formula  symmetry  system  functional  result
PtIn  P63/mmc, #194  -  revTPSS  net moment 0.00 μB/atom
CuMg2GaSe4  Pmn21, #31  neutral gallium vacancy (V_{Ga}), Ga-rich  r2SCAN+rVV10  defect formation energy 3.98 eV
Zr4FePt  I422  -  DFT (r2SCAN)  shear modulus 21 GPa; Young's modulus 58 GPa
double perovskite strontium copper tellurate  -  -  r2SCAN+U+rVV10  density 6.18 g/cm³; energy above competing phases -26 meV/atom
Ba2Pd8As (151) surface  Amm2, #38  -  DFT (r2SCAN)  surface energy 1.09 J/m2
La3Pd4P4  Immm  (105) surface  DFT (r2SCAN)  surface energy 1.09 J/m2
Y2AgS  Cmcm, #63  -  r2SCAN+rVV10  energy of formation -1.31 eV/atom
TiSn2O6  P42/mnm, #136  -  DD-RSH-CAM with spin-orbit coupling  theoretical band gap 4.89 eV